Calculated properties

the orthorhombic CuNiRu (010) surface (Imm2) (5.4 Å thick) was studied in DFT-PBEsol, where its mean distance to the nearest neighbour equals 2.494 Å, its distance between the film's outermost nuclei equals 3.656 Å and its shortest distance between two atoms equals 2.455 Å. Within DFT-r2SCAN, the trigonal Pd$_{2}$Se$_{3}$Sn (0001) surface (P$\bar{3}$m1) (10.0 Å thick) is found to have a surface energy of 0.32 J/m². Within DFT-r2SCAN, monoclinic Ba$_{3}$CuIn (C2/m) is found to have a lattice constant a of 19.75 Å, a lattice constant b of 4.377 Å and a lattice constant c of 9.957 Å. orthorhombic HfIn$_{6}$Zr$_{5}$ (Immm) was studied in DFT-r2SCAN, where its volume equals 21.8 Å³ per atom. the rhombohedral Ru$_{4}$V$_{3}$Zn (11$\bar{2}$0) surface (R$\bar{3}$m) (10.5 Å thick) was studied in DFT-HSE06, where its density of states within about 0.2 eV of the Fermi level equals 0.370 states/eV per atom. A neutral In-on-Y antisite in trigonal In$_{5}$PdY$_{3}$ (P31m) (27-atom host supercell) was studied in DFT-r2SCAN, where its density of states within about 0.4 eV of the Fermi level equals 0.344 states/eV per atom. Within MACE-MPA-0 (machine-learned potential), the hexagonal AlAu (0001) surface (P6$_{3}$/mcm) (4.8 Å thick) is found to have a surface energy of 0.74 J/m². the rhombohedral STeY$_{2}$ (11$\bar{2}$0) surface (R3m) (9.9 Å thick) was studied in r2SCAN+rVV10, where its density of states within about 0.2 eV of the Fermi level equals 0.638 states/eV per atom. Within DFT-PBEsol, the tetragonal CuNi$_{3}$ (110) surface (P4/mmm) (5.2 Å thick) is found to have a density of states within about 0.2 eV of the Fermi level of 1.603 states/eV per atom, a spin polarisation near the Fermi level of -76.63 % and a largest spin moment on one atom of 0.781 μB. The (110) surface of HfZrSi2 (P4/mmm) (8.0 Å film) was studied in DFT-PBEsol (remark: doubtful), where its density of states within about 0.2 eV of the Fermi level equals 0.330 states/eV per atom. tetragonal CrMo$_{2}$W (P4mm) was studied in DFT (LDA) (remark: doubtful: it includes the strain energy of another functional's geometry), where its formation energy equals 0.08 eV per atom. the rhombohedral CoGa$_{4}$Ru$_{2}$Sc (11$\bar{2}$0) surface (R$\bar{3}$m) (10.6 Å thick) was studied in DFT-HSE06, where its density of states within about 0.2 eV of the Fermi level equals 0.392 states/eV per atom. trigonal In$_{7}$Mg$_{2}$ (P$\bar{3}$1m) was studied in DFT-PBEsol, where its volume equals 24.5 Å³ per atom. monoclinic Ba$_{2}$HgPSb (P2$_{1}$/m) was studied in HISS+SOC, where its calculated band gap equals 0.84 eV. Within DFT-HSE06, the (11-20) surface of Li4SrBi2 (R-3m) (11.9 Å film) is found to have a calculated smallest direct gap of 1.109 eV. Within DFT-HSE06, the orthorhombic Cd$_{4}$S$_{4}$TeZn (010) surface (Imm2) (8.3 Å thick) is found to have a surface energy of 0.32 J/m². Ca substituting for Mg in SrMg2H6 (P-31m) (1 in 6) was studied in SevenNet-0 (machine-learned potential), where its substitution energy equals -0.52 eV. Within DFT-PBEsol, the tetragonal AuCu$_{3}$ (100) surface (I4/mmm) (5.6 Å thick) (remark: doubtful) is found to have a density of states within about 0.2 eV of the Fermi level of 0.310 states/eV per atom. The (11-20) surface of Ag3Al (P-6m2) (8.7 Å film) was studied in DFT-PBEsol, where its density of states within about 0.2 eV of the Fermi level equals 0.316 states/eV per atom. Substitutional Cs on the Ba site in rhombohedral BaCu$_{2}$Rh (R3m) (1 in every 8 substituted) was studied in vdW-DF3-opt2, where its density of states within about 0.4 eV of the Fermi level equals 0.564 states/eV per atom. tetragonal IrNiSi (P4/nmm) was studied in TM, where its formation energy equals -0.56 eV per atom. Within DFT-r2SCAN, the cubic NbTi (110) surface (Pm$\bar{3}$m) (4.6 Å thick) is found to have a mean distance to the nearest neighbour of 2.607 Å, a distance between the film's outermost nuclei of 2.137 Å and a shortest distance between two atoms of 2.607 Å. Within DFT-HSE06, substitutional Fe on the Co site in rhombohedral CoF$_{6}$Sn (R$\bar{3}$) (1 in every 4 substituted) is found to have a calculated gap between filled and empty levels of 2.126 eV, a net spin moment of the cell of 13 μB and a largest spin moment on one atom of 3.741 μB. monoclinic HfS$_{3}$SeZr (C2/m) was studied in MACE-MPA-0+D3(BJ) (machine-learned potential), where its bulk modulus equals 45 GPa.